tetragonal TaCuGeSi in P4/nmm was studied in PBEsol, where its heat of formation equals -0.31 eV atom⁻¹. Within BEEF-vdW, monoclinic CuInTeS in Cc is found to have a heat of formation of -0.38 eV atom⁻¹. orthorhombic Ta$_{2}$FeCoPd$_{4}$ in Cmmm was studied in PBEsol, where its heat of formation equals -0.31 eV atom⁻¹. KAgN2S6 in R3m was studied in PBEsol, where its heat of formation equals 0.30 eV atom⁻¹. Within PBEsol, orthorhombic SnSiGe$_{2}$ in Pmm2 is found to have a heat of formation of 0.08 eV atom⁻¹. Within PBEsol, rhombohedral PbTaF$_{6}$ in R$\bar{3}$ is found to have a heat of formation of -2.74 eV atom⁻¹. Within PBEsol, trigonal Mo$_{6}$N in P$\bar{3}$1m is found to have a heat of formation of -0.01 eV atom⁻¹. Within HSE06, rhombohedral Sr$_{2}$Au$_{3}$Ge in R$\bar{3}$m is found to have a heat of formation of -0.52 eV atom⁻¹. ThCr2Si2-type ScCo$_{2}$Si$_{2}$ was studied in PBEsol, where its heat of formation equals -0.86 eV atom⁻¹. rhombohedral AuInS$_{2}$ in R$\bar{3}$m was studied in LDA, where its heat of formation equals -0.43 eV atom⁻¹. tetragonal MgCdZn$_{2}$S$_{4}$ in P$\bar{4}$2m was studied in WC, where its heat of formation equals -0.92 eV atom⁻¹. Zn3Ga in I4/mmm was studied in r2SCAN, where its heat of formation equals 0.07 eV atom⁻¹. Within PBEsol, Zn6Ta3VO16 in Cm is found to have a heat of formation of -2.08 eV atom⁻¹. Within r2SCAN, monoclinic GdNbO$_{4}$ in P2/c is found to have a heat of formation of -3.41 eV atom⁻¹. Within LDA, orthorhombic In$_{2}$GaAs$_{3}$ in Cmc2$_{1}$ (remark: doubtful: it includes the strain energy of another functional's geometry) is found to have a heat of formation of -0.22 eV atom⁻¹. rhombohedral V$_{2}$MoN$_{3}$ in R32 was studied in PBEsol, where its heat of formation equals -1.16 eV atom⁻¹. Within MACE-MPA-0 (machine-learned potential), Al2InGaPSb3 in Amm2 is found to have a heat of formation of -0.16 eV atom⁻¹. In2Ga3As5 in I-4m2 was studied in PBEsol, where its heat of formation equals -0.25 eV atom⁻¹. orthorhombic Rb$_{2}$Pd$_{3}$Se$_{4}$ in Fmmm was studied in rev-vdW-DF2, where its heat of formation equals -0.68 eV atom⁻¹. Within optB88-vdW, orthorhombic Ta$_{2}$Nb$_{2}$CN$_{3}$ in Amm2 (remark: doubtful: it includes the strain energy of another functional's geometry) is found to have a heat of formation of -1.12 eV atom⁻¹. Within r2SCAN, hexagonal ScHfC$_{2}$ in P6$_{3}$/mmc is found to have a heat of formation of -0.74 eV atom⁻¹. Within rev-vdW-DF2, tetragonal MoCuNi$_{2}$ in I4/mmm is found to have a heat of formation of 0.07 eV atom⁻¹. tetragonal Ti$_{2}$PtRe in P4/mmm was studied in PBEsol, where its heat of formation equals -0.71 eV atom⁻¹. IrCd2 in Fm-3m was studied in MS0, where its heat of formation equals 0.42 eV atom⁻¹.